{"formula": "Hf2Ti3Cr2N7", "sg": "No. 160", "xc": "MACE-MPA-0 (machine-learned potential)", "ΔE_f [eV/atom]": -1.37}
{"formula": "Ti2NiPd3Si2Ge2", "sg": "C2", "xc": "MS-PBEl", "remark": "doubtful: it includes the strain energy of another functional's geometry", "ΔE_f [eV/atom]": -0.51}
{"formula": "Ge6Se5S", "sg": "No. 44", "xc": "rev-vdW-DF2", "ΔE_f [eV/atom]": -0.19}
{"formula": "magnesium metastannate", "sg": "No. 63", "xc": "DFT (r2SCAN)", "ΔE_f [eV/atom]": -2.20}
{"formula": "Ba2Ca2MnCoN4", "sg": "Cm", "xc": "WC", "remark": "doubtful: it includes the strain energy of another functional's geometry", "ΔE_f [eV/atom]": -0.88}
{"formula": "CrB-type niobium monoboride", "xc": "DFT (LDA)", "remark": "doubtful: it includes the strain energy of another functional's geometry", "ΔE_f [eV/atom]": -0.83}
{"formula": "Ga4Co5Ge", "sg": "No. 123", "xc": "DFT-PBEsol", "ΔE_f [eV/atom]": -0.29}
{"formula": "Hf3SSe3Te2", "sg": "No. 8", "xc": "rev-vdW-DF2", "ΔE_f [eV/atom]": -1.23}
{"formula": "barium indate", "sg": "No. 12", "xc": "MACE-MPA-0+D3(BJ) (machine-learned potential)", "ΔE_f [eV/atom]": -2.22}
{"formula": "CdZn3Pt2Pd6", "sg": "No. 107", "xc": "r2SCAN+SOC", "ΔE_f [eV/atom]": -0.38}
{"formula": "NiPd3Co3", "sg": "No. 160", "xc": "vdW-DF2", "remark": "doubtful: it includes the strain energy of another functional's geometry", "ΔE_f [eV/atom]": 0.22}
{"formula": "Cu3NiCo6", "sg": "No. 156", "xc": "r2SCAN+rVV10", "ΔE_f [eV/atom]": 0.06}